DFT results

Task: estimate the LDA result for GeSi5 [Imm2, no. 44].
Answer: formation energy 0.0 eV atom⁻¹

Task: estimate the PBE result for NiTaGeSi [Pm, no. 6].
Answer: formation energy -0.2 eV atom⁻¹

Q: What does MACE-MPA-0 (machine-learned potential) give for Bi3La2Ba3 [P-4m2, no. 115]?
A: The formation energy is -0.6 eV atom⁻¹.

Task: estimate the r²SCAN+rVV10 result for HfWSi4 [Amm2] (remark: doubtful: it includes the strain energy of another functional's geometry).
Answer: formation energy -0.2 eV atom⁻¹

Q: What does PBEsol give for D1a Ni4Mo?
A: The formation energy is -0.1 eV atom⁻¹.

Q: What does PBEsol give for Nb3ZrSi2Ge2 [Pmm2, no. 25]?
A: The formation energy is -0.4 eV atom⁻¹.

Task: estimate the rev-vdW-DF2 result for Ga2B2N3P [Pmm2].
Answer: formation energy -0.1 eV atom⁻¹

Q: What does MACE-MPA-0 (machine-learned potential) give for In2AlAsSb2 [P3m1]?
A: The formation energy is -0.2 eV atom⁻¹.

Q: What does PET-MAD-S 1.6 (machine-learned potential) give for Ru4Ge3Si [R3, no. 146]?
A: The formation energy is -0.4 eV atom⁻¹.

Task: estimate the PBE result for TiGeSi [Pmc21, no. 26] (remark: doubtful: it includes the strain energy of another functional's geometry).
Answer: formation energy -0.4 eV atom⁻¹

Q: What does PBEsol give for lutetium scandium oxide [P3m1, no. 156]?
A: The formation energy is -3.5 eV atom⁻¹.

Q: What does PBEsol give for Cd3SeTe2 [P3m1, no. 156]?
A: The formation energy is -0.4 eV atom⁻¹.

Task: estimate the MACE-MPA-0 (machine-learned potential) result for In2CuCoLi4 [R3m, no. 160].
Answer: formation energy -0.1 eV atom⁻¹

Task: estimate the SevenNet-0+D3(BJ) (machine-learned potential) result for Ti2SnBa3O9 [Cmm2, no. 35].
Answer: formation energy -2.9 eV atom⁻¹

Task: estimate the MACE-MPA-0+D3(BJ) (machine-learned potential) result for ScHO2 [R-3m, no. 166].
Answer: formation energy -2.8 eV atom⁻¹
Measurements on ScHO2 (orthorhombic) find a formation enthalpy of -1093.3 kJ/mol, or -2.8328 eV/atom (298 K).

Task: estimate the LDA result for AlGaP2 [F-43m, no. 216] (remark: doubtful: it includes the strain energy of another functional's geometry).
Answer: formation energy -0.5 eV atom⁻¹

Q: What does r2SCAN give for PtInSn [F-43m]?
A: The formation energy is -0.6 eV atom⁻¹.

Task: estimate the LDA result for Ge2InGaS5 [P3m1, no. 156].
Answer: formation energy -0.5 eV atom⁻¹

Q: What does r2SCAN give for Ga2AsI [P3m1, no. 156] (remark: doubtful: it includes the strain energy of another functional's geometry)?
A: The formation energy is -0.2 eV atom⁻¹.

Task: estimate the SevenNet-0 (machine-learned potential) result for tin antimonide [P6/mmm, no. 191].
Answer: formation energy 0.1 eV atom⁻¹

Q: What does PBE give for Mg2SbBr [R-3m]?
A: The formation energy is -0.7 eV atom⁻¹.

Task: estimate the LDA result for Au2AgLiBr8 [P-1, no. 2] (remark: doubtful: it includes the strain energy of another functional's geometry).
Answer: formation energy -0.7 eV atom⁻¹

Task: estimate the r2SCAN result for FePdCo2 [P21/m, no. 11] (remark: doubtful: it includes the strain energy of another functional's geometry).
Answer: formation energy 0.0 eV atom⁻¹

Q: What does r2SCAN give for VTa3S10 [Amm2, no. 38]?
A: The formation energy is -0.7 eV atom⁻¹.

Task: estimate the PBEsol result for InGaAs2 [P3m1].
Answer: formation energy -0.2 eV atom⁻¹

Q: What does LDA give for rock-salt TiC [Fm-3m]?
A: The formation energy is -0.9 eV atom⁻¹.
When TiC (Fm-3m) is measured, the formation enthalpy is -183.7 kJ/mol (298 K, composition close to stoichiometric).

Q: What does PBE give for 10H-ZnS [P63mc] (started as P63mc (form 1)) (remark: doubtful: it includes the strain energy of another functional's geometry)?
A: The formation energy is -0.8 eV atom⁻¹.
As measured, ZnS (zinc blende, F-43m) has a formation enthalpy of -203 kJ/mol (298 K).

Task: estimate the RPBE result for Bi2ZnCa2 [Ibam, no. 72] (remark: doubtful: it includes the strain energy of another functional's geometry).
Answer: formation energy -0.6 eV atom⁻¹

Q: What does r2SCAN give for SnMg5CaGeO2 [Amm2, no. 38]?
A: The formation energy is -1.2 eV atom⁻¹.

Task: estimate the PBE result for Al5P3As2 [R3m].
Answer: formation energy -0.6 eV atom⁻¹

Task: estimate the optB88-vdW result for TiZr2S3Se3 [P3m1, no. 156].
Answer: formation energy -1.5 eV atom⁻¹

Q: What does PBEsol give for GaInP2 [P3m1, no. 156] (remark: doubtful: it includes the strain energy of another functional's geometry)?
A: The formation energy is -0.3 eV atom⁻¹.